## GeMg3O4 (space group R-3m)
vdW-DF-C09 results
remark: doubtful: it includes the strain energy of another functional's geometry
energy of formation: -2.43 eV/atom

## W3Se4STe (space group Cm), under 1 GPa pressure
rev-vdW-DF2 results
volume: 20.6 Å³/atom

## Pd3Pt3Fe (space group Cm), cell parameters taken from FeCo3Pd3
DFT-PBEsol results
mean distance to the nearest neighbour: 2.550 Å
mean distance from the Pt site to its 12 nearest neighbours: 2.618 Å

## AgPtB (space group P-3m1)
r2SCAN+D3(BJ)-ATM+SOC results
remark: doubtful: the cells may differ in a second way, such as a distortion that only some of them made, so their differences needn't come from the stated change
density of states within about 0.4 eV of the Fermi level: 0.369 states/eV per atom

## Rh2NpGe2 (space group I4/mmm)
DFT-PBEsol results
volume: 17.1 Å³/atom

## PbGe3 (space group P-4m2)
HSEsol results
density of states within about 0.2 eV of the Fermi level: 0.047 states/eV per atom

## Zn4CdMgO6 (space group P3), ε_biax = +1.5% in the (0001) plane
DFT (r2SCAN) results
volume: 12.7 Å³/atom

## VTi3C3N (space group R3m)
DFT-PBEsol results
energy of formation: -1.10 eV/atom

## Sn3NiCu2 (space group Cmmm)
DFT-PBEsol results
elastic Debye temperature: 264.4 K

## C22H32Te4 (space group P-1)
r2SCAN+D3(BJ) results
bulk modulus: 10 GPa

## Ga2Au2Sn (space group P3m1)
LAK results
calculated band gap: 0.00 eV

## Sc2CdCs4Cl12 (space group R-3m), under +1.12% shear between [11-20] and [1-100]
DFT (r2SCAN) results
remark: doubtful
hole mass (harmonic mean over directions): 1.862 m_e